DFT results

When CdPtSbO6 in P-31c is calculated with DFT (r2SCAN), the average Bader volume of Cd is 14.5 Å³, the average Bader volume of Pt is 11.9 Å³, the average Bader volume of Sb is 9.3 Å³ and the average Bader volume of O is 12.9 Å³.